Simulation summary

With DFT-r2SCAN, we obtain for a (11-21)-oriented surface of TaWSi (P-62m) (remark: on the WSi side of (11−21), with the saddle 0.13 eV below the gas) a r2SCAN E_act for surface dissociation of CH4 (gas-phase initial state) of 0.00 eV.